Crystal, Space group, Functional, Result
GdO2, C2/m, HSE, calculated widest DOS gap near the Fermi level E_F 5.454 eV; calculated energy gap between occupied and unoccupied states 5.454 eV; maximum local spin moment 6.926 μB
BaAg₆P₂, #123, r²SCAN+SOC, mean density of states in a window of roughly ±0.4 eV centred on E_F 0.230 states/eV per atom